DFT results

4H-silicon carbide, substitutional boron impurity at the silicon site adjacent to a substitutional gallium impurity at the silicon site, lowest-energy structure taken separately for each charge by DD-r²SCAN (remark: not checked against measurements) -> relaxation volume ΔV_rel of the 0 charge state -1.1 Å^3, strain derivative of the formation energy in charge state 0 under tensile biaxial strain in the (001) plane 69 meV/%, strain derivative of the defect formation energy for uniaxial stress along [100] (tensile strain positive), charge state 0, minimum over defect orientations -9 meV/%, dE_f/dε for uniaxial stress ∥ [100] (ε > 0 in tension, q = 0, max. over orientations) 83 meV/%
alpha-alumina, substitutional carbon impurity at the oxygen site adjacent to a substitutional calcium impurity at the aluminum site, lowest-energy structure taken separately for each charge by HSE (remark: the pair may not be bound; not checked against measurements) -> defect relaxation volume in charge state -2 at EF = E_VBM 20.5 Å^3, relaxation volume (charge state -2, electron reservoir at the CBM) 4.1 Å^3